DFT results

According to r2SCAN, VWRu₂Ni₄Si₁₀ in C2 has an avg. distance from W to its 10 NNs of 2.636 angstrom and an avg. distance from V to its 10 NNs of 2.626 angstrom.